DFT results

HSE gives an O atom (bonded to 3 Al at 1.73 to 1.90 Å; 4.3 Å from the defect's centre; 2.1 Å into the amorphous Al2O3 from the interface) at an O vacancy with 2 N in place of 2 O beside it (charge 0; 0.6 Å into the amorphous InGaZnO4 from the interface) in a stack of amorphous InGaZnO$_{4}$ capped with amorphous Al$_{2}$O$_{3}$ (remark: one small model of the interface; includes a wider rearrangement of the stack) an intrinsic-atomic-orbital (IAO) charge of O (ground state) of -0.91 e.
HSE06 on HSE06+D3(BJ) geometries predicts that an O atom (bonded to 3 Hf at 2.04 to 2.23 Å; 4.4 Å from the defect's centre; 6.6 Å into the amorphous HfO2 from the interface) at an O vacancy (charge +2; 5.2 Å into the amorphous HfO2 from the interface) in a stack of a-HfO$_{2}$-coated WS$_{2}$ monolayer (remark: one small model of the interface; includes a wider rearrangement of the stack) has an intrinsic-atomic-orbital (IAO) charge of O (ground state) of -0.79 e.
HSE gives an O atom (bonded to 2 Si at 1.62 Å with an angle of 132°; 3.3 Å from the defect's centre; 2.5 Å into the amorphous SiO2 from the interface) at a Si dangling bond (backed by three Si, a centre of the Pb family) with added F (charge 0; 0.1 Å into the Si from the interface) in a stack of SiO$_{2}$ on (110) silicon (remark: one small model of the interface) an intrinsic-atomic-orbital (IAO) charge of O (ground state) of -0.91 e.
HSE gives an O atom (bonded to 2 Si at 1.62 to 1.65 Å with an angle of 150°; 3.2 Å from the defect's centre; 0.7 Å into the amorphous SiO2 from the interface) at a Si dangling bond (backed by three O) (charge 0; spin moment 1 μB; 3.2 Å into the amorphous SiO2 from the interface) in a stack of SiO$_{2}$ on Si$_{0.5}$Ge$_{0.5}$(001) pseudomorphic to Si (remark: one small model of the interface; the alloy is an ordered stand-in) an intrinsic-atomic-orbital (IAO) charge of O (ground state) of -0.90 e.